{"compound": "distorted cubic TaN(100) without adsorbates", "system": "C atom (bonded to 3 H and Al) of intact adsorbed AlMe2Cl, 0.65 nm⁻² coverage", "method": "r2SCAN+rVV10", "remark": "the thin slab distorts; the surface is metastable, as it has a lower form", "shortest C–H bond [Å]": 1.09, "maximum bond distance r_max(C–H) [Å]": 1.10, "bond distance R(C–Al) [Å]": 1.94, "vertical position with respect to the top non-H surface atom prior to adsorption [Å]": 3.5}
{"compound": "Si dangling bond (backed by two O and one Si) with added Br near the interface of SiO2 on Si(001) (model 2)", "system": "0.9 Å into the a-SiO2 from interface 1", "method": "HISS", "remark": "one site in one model; the defect moves or rebonds away from this site; the site was built around H, so may be tight; a lower structure may be missing; its depth differs with its charge; not checked against measurements", "energy of the passivation reaction with respect to free Br2 molecules, for a Fermi level at the center of the Si bandgap (negative values exothermic) [eV]": -1.29, "passivation energy with HBr, releasing 1/2 H2 (negative if exothermic, Fermi level at Si midgap) [eV]": -0.72}
{"compound": "Ti(C6H6)2/C54-TiSi2(111) (Si termination, N(CH3)2 precoverage 3.9 nm⁻²)", "system": "in-plane cell area 1.82 nm²", "method": "rev-vdW-DF2", "remark": "this method missed its lab check on clean surfaces; it binds differently on the clean surface", "adsorption energy difference from the bare surface (positive if weaker) [eV]": 0.53}
{"compound": "amorphous mixed oxide of indium, gallium and zinc in the atomic proportions 1:1:2", "system": "17 O atoms (those within 4 Å of the defect) at an O vacancy with one H 3.1 Å away (charge -1; as H on metal; the missing O was bonded to 1 In, 1 Ga and 2 Zn; the metals nearest to the vacant site are In at 1.7 Å, In at 2.1 Å, Zn at 2.2 Å, Ga at 2.7 Å and Zn at 3.2 Å)", "method": "r²SCAN", "remark": "not checked against measurements; a learned potential made the glass; metals trap two of the electrons, and in HSE06 such forms are almost never as stable as charge +1; includes a lasting rearrangement of the glass; without the cell's charged background, about 0.2 eV higher per unit of positive charge", "average O 1s XPS binding-energy shift (initial-state approximation, referenced to the same atoms without the defect) [eV]": -0.04}
{"compound": "S-doped GaP (F-43m, 3.9×10²⁰ cm⁻³, 1.56% of P sites substituted)", "system": "neutral dopants arranged periodically, fixed undoped r2SCAN cell, without spin-orbit interaction", "method": "LAK on r2SCAN geometries", "remark": "not checked against measurements", "ΔEV on doping (host-core aligned) [eV]": -0.031, "unfolded weight at the valence band edge Ev [%]": 98, "S character of the VBM [%]": 0.5, "CBM shift upon doping, with host-core alignment [eV]": -0.038, "CBM spectral weight [%]": 91, "S share of the CB edge [%]": 2.8}
{"compound": "NbN", "space_group": "P-6m2", "system": "Ge migration by the vacancy mechanism, on Nb's site, paired with a vacancy of Nb", "method": "r²SCAN", "q_Bader(Ge) at the transition state [e]": 0.64, "m_Ge at the TS [Bohr magnetons]": 0, "saddle-point relaxation volume [Å³]": 0.3, "shortest Ge–N separation in the transition-state geometry [Å]": 2.23, "shortest Ge–Nb separation in the transition-state geometry [Å]": 2.71}
{"compound": "bare Mo(110)", "system": "band of the umbrella of CH3 bonded to N (one mode per cell) at the reacting site after the step NMe2* → NMe* + CH3* (earlier: NMe2 is adsorbed alone), 1.1 nm² cell", "method": "GGA-PBEsol", "remark": "not checked against measurements; the product may have lower forms", "infrared intensity I⊥ (per cell, field perpendicular to the surface plane) [km/mol]": 4.5}
{"compound": "CoSi2", "space_group": "Fm-3m", "system": "Y solute, element-rich limits at μi = μi(pure element) or where a vacancy formation energy reaches zero, other compounds neglected", "method": "r²SCAN", "remark": "this method missed its lab check; this route is in doubt", "equilibrium Ea for Co-vacancy-assisted diffusion from the ground-state site, Co-rich [eV]": 5.60, "Si-rich equilibrium activation enthalpy of diffusion via V_Co, with its most stable site as the zero of energy [eV]": 2.52}
{"compound": "amorphous In-Ga oxide (In:Ga = 1:5)", "system": "O atom (neighbours Ga at 1.84 Å (which has 4 O), Ga at 1.89 Å (3 O), In at 2.48 Å (6 O); 2.78 Å from the defect) at interstitial H (charge -1; as H on metal; nearest metals Ga at 1.6 Å, Ga at 2.9 Å, In at 3.4 Å, In at 3.4 Å and Ga at 3.5 Å)", "method": "HSE06 ΔSCF on r2SCAN geometries", "remark": "not checked against measurements; a learned potential made the glass; usually not the lowest form at this charge; without the cell's charged background, about 0.2 eV higher per unit of positive charge", "O 1s binding energy relative to the average for oxygen in the defect-free film [eV]": -0.26}
{"compound": "B1-phase AlN with In occupying 16.7% and Gd occupying 16.7% of cation sites", "system": "cell and ions relaxed to zero stress, single Al32In8Gd8N48 SQS cell", "method": "r2SCAN+rVV10", "average volume per cation [Å³]": 21.15}
{"compound": "heavily chlorine-doped GaN (P63mc, 2.78% of the nitrogen replaced, 1.2×10²¹ dopant atoms/cm³)", "system": "neutral dopants arranged periodically, fixed undoped r2SCAN cell, without spin-orbit interaction", "method": "r²SCAN", "remark": "the same calculation in HSE06 missed its lab check", "calculated Δ(EC − EV) on doping for the host-like band edges [eV]": -0.049}
{"compound": "amorphous InGaZnO4 with 6.9 OH/nm²", "system": "reaction O-Hf(NEtMe)3* + H2O → O-Hf(NEtMe)2(OH)* + HNEtMe (co-reactant's ligand exchange; following O-H* + Hf(NEtMe)4 → O-Hf(NEtMe)3* + HNEtMe; the grafted Hf is bonded to two O of the surface), A = 1.16 nm² per surface cell", "method": "transition-state theory on rev-vdW-DF2//r2SCAN+rVV10", "remark": "r2SCAN+rVV10 missed its lab check on barriers; one patch of a glass that a learned potential made; the reference surface relaxed to a lower form", "log10 r (r in s⁻¹ per free site), from the gas phase at 1 Torr and 200 °C": 4.9, "log10 r (r in s⁻¹ per free site), from the gas phase at 1 Torr and 300 °C": 4.5, "log10 r (r in s⁻¹ per free site), from the gas phase at 1 Torr and 400 °C": 4.2, "log10 of the rate constant in s⁻¹ from the adsorbed state at 100 °C": 5.5, "log10 of the rate constant in s⁻¹ from the adsorbed state at 200 °C": 7.1, "log10 of the rate constant in s⁻¹ from the adsorbed state at 300 °C": 8.1}